Ge3Ni2Pt2Si [Pm, no. 6], under biaxial strain of +3% in the (010) plane
functional: GGA-PBEsol
electronic DOS in a window of about ±0.2 eV centered on the Fermi energy: 0.319 states/eV per atom
E(ε) − E(0): 13.97 meV/atom
half-trace of the in-plane stress tensor (compression negative): 4.766 GPa

AsCu3SSe3 [R3m, no. 160]
functional: GGA-PBEsol
electronic DOS in a window of about ±0.2 eV centered on the Fermi energy: 0.605 states/eV per atom

rutile iridium oxide, under biaxial strain of -1.5% in the (001) plane
functional: GGA-PBEsol
electronic DOS in a window of about ±0.2 eV centered on the Fermi energy: 0.459 states/eV per atom
E(ε) − E(0): 7.863 meV/atom
half-trace of the in-plane stress tensor (compression negative): -7.666 GPa

GeNi4Si3 [Pm, no. 6], +2% strain along the [010] axis, no transverse cell relaxation
functional: GGA-PBEsol
electronic DOS in a window of about ±0.2 eV centered on the Fermi energy: 0.271 states/eV per atom
E(ε) − E(0): 3.711 meV/atom
σ (uniaxial, tension positive): 4.912 GPa

MoN2Nb [P-3m1, no. 164], under biaxial strain of +1% in the (11-20) plane
functional: GGA-PBE
electronic DOS in a window of about ±0.2 eV centered on the Fermi energy: 0.424 states/eV per atom
E(ε) − E(0): 4.462 meV/atom
half-trace of the in-plane stress tensor (compression negative): 6.485 GPa

FeMn2PtZn4 [Pmmm, no. 47], uniaxial [100] strain of +1%
functional: GGA-PBEsol
electronic DOS in a window of about ±0.2 eV centered on the Fermi energy: 0.632 states/eV per atom
spin polarization near EF: -52.56 %
maximum site-projected spin moment: 3.203 μ_B
E(ε) − E(0): 0.469 meV/atom
σ (uniaxial, tension positive): 1.007 GPa

S4VW [P-6m2, no. 187]
functional: GGA-PBE
electronic DOS in a window of about ±0.2 eV centered on the Fermi energy: 0.259 states/eV per atom
spin polarization near EF: -43.49 %
maximum site-projected spin moment: 0.940 μ_B

HfZrSe2Te2 [Pm], -1% uniaxial strain along [010]
functional: PBE+D3(BJ)
electronic DOS in a window of about ±0.2 eV centered on the Fermi energy: 0.221 states/eV per atom
E(ε) − E(0): 0.720 meV/atom
σ (uniaxial, tension positive): -0.762 GPa

SeSn2Te [Pmn21, no. 31], fixed Ge2SeTe cell
functional: r²SCAN+rVV10
electronic DOS in a window of about ±0.2 eV centered on the Fermi energy: 0.060 states/eV per atom

ReSSe, sheet
functional: GGA-PBEsol
electronic DOS in a window of about ±0.2 eV centered on the Fermi energy: 0.551 states/eV per atom
average two-dimensional elastic modulus E2D: 125.3 N/m

La2O6ScTi [P4/mmm, no. 123], fixed La2ScAlO6 cell
functional: r²SCAN
electronic DOS in a window of about ±0.2 eV centered on the Fermi energy: 0.371 states/eV per atom

hcp magnesium, under biaxial strain of +3% in the (10-10) plane, other dimensions fixed
functional: GGA-PBE
electronic DOS in a window of about ±0.2 eV centered on the Fermi energy: 0.426 states/eV per atom
E(ε) − E(0): 11.07 meV/atom
half-trace of the in-plane stress tensor (compression negative): 2.223 GPa

zinc zirconate (ZnZrO3) [Pm-3m, no. 221], pressurized to 6 GPa
functional: GGA-PBEsol
remark: doubtful
electronic DOS in a window of about ±0.2 eV centered on the Fermi energy: 0.224 states/eV per atom

AgAuGa6 [R-3m, no. 166]
functional: r²SCAN+rVV10
electronic DOS in a window of about ±0.2 eV centered on the Fermi energy: 0.333 states/eV per atom

zirconium nitride (ZrN) [P63/mmc, no. 194], fixed NbN cell
functional: r²SCAN
electronic DOS in a window of about ±0.2 eV centered on the Fermi energy: 0.338 states/eV per atom
mean Fermi velocity ⟨vF⟩: 6.158 10⁵ m/s

HfN2Zr [P-3m1, no. 164]
functional: AM05
electronic DOS in a window of about ±0.2 eV centered on the Fermi energy: 0.365 states/eV per atom
mean Fermi velocity ⟨vF⟩: 4.136 10⁵ m/s

SiTi2V [P4/mmm, no. 123]
functional: GGA-PBEsol
electronic DOS in a window of about ±0.2 eV centered on the Fermi energy: 1.047 states/eV per atom

ZrTaSe4 [P-3m1]
functional: optB88-vdW
electronic DOS in a window of about ±0.2 eV centered on the Fermi energy: 0.435 states/eV per atom

CrSi4W [Cmmm, no. 65], under biaxial strain of +1.6% in the (001) plane
functional: DFT-LDA
electronic DOS in a window of about ±0.2 eV centered on the Fermi energy: 0.122 states/eV per atom
half-trace of the in-plane stress tensor (compression negative): 8.353 GPa

CGePbSn [P3m1, no. 156], under biaxial strain of +3% in the (0001) plane, other dimensions fixed
functional: RPBE
remark: doubtful
electronic DOS in a window of about ±0.2 eV centered on the Fermi energy: 0.286 states/eV per atom
mean Fermi velocity ⟨vF⟩: 3.036 10⁵ m/s

Ca2LiO6Os [Fm-3m, no. 225]
functional: rVV10
electronic DOS in a window of about ±0.2 eV centered on the Fermi energy: 0.428 states/eV per atom

rock-salt LuS [Fm-3m]
functional: GGA-PBEsol
electronic DOS in a window of about ±0.2 eV centered on the Fermi energy: 0.400 states/eV per atom
mean Fermi velocity ⟨vF⟩: 9.822 10⁵ m/s
Hill-averaged shear modulus GH: 50.04 GPa
Young's modulus (Voigt–Reuss–Hill average): 130.9 GPa
C11: 291.4 GPa
C12: 24.81 GPa

anti-NiAs-type niobium nitride, under biaxial strain of +2.4% in the (0001) plane, other dimensions fixed
functional: TPSS
electronic DOS in a window of about ±0.2 eV centered on the Fermi energy: 0.214 states/eV per atom
mean Fermi velocity ⟨vF⟩: 4.655 10⁵ m/s

CoNi3Si4 [R3, no. 146]
functional: GGA-PBE
electronic DOS in a window of about ±0.2 eV centered on the Fermi energy: 0.275 states/eV per atom